{"compound": "(112̄3)-oriented AlB2-type manganese diboride surface", "method": "r2SCAN meta-GGA", "γ_surf [J/m^2]": 2.09}